First-principles data

formula, symmetry, case, method, remark, result
InP, F-43m, "ordered alloy with S on 1 of 8 P sites, neutral In8P7S cell of symmetry F-43m, in shear on (111) along [11-2], other stresses relaxed", r2SCAN meta-GGA, on a k-mesh that may miss the band edges, "computed band gap (from the highest filled to the lowest empty level, so zero if the guest adds carriers, at 38.5% shear strain) 0.00 eV; computed band gap (from the highest filled to the lowest empty level, so zero if the guest adds carriers, at 42% shear strain) 0.00 eV; computed band gap (from the highest filled to the lowest empty level, so zero if the guest adds carriers, at 43.9% shear strain) 0.00 eV; computed band gap (from the highest filled to the lowest empty level, so zero if the guest adds carriers, at 45.5% shear strain) 0.00 eV; computed band gap (from the highest filled to the lowest empty level, so zero if the guest adds carriers, at 47.2% shear strain) 0.00 eV; computed band gap (from the highest filled to the lowest empty level, so zero if the guest adds carriers, at 49% shear strain) 0.00 eV"
"substrate-free HfO2 film 6 cation layers thick, cut parallel to the (-111) plane of the monoclinic P21/c crystal", -, "bare, doped with 1 Ta for Hf and 1 N for O per 44 Å² cell, dopants in the outermost cation layer", r2SCAN+rVV10, not checked against measurements, solution energy (taking up monoclinic TaON and giving off monoclinic HfO2) 0.088 eV per Ta; change on doping in the vacuum-level step (face near the dopants minus far face) -0.28 eV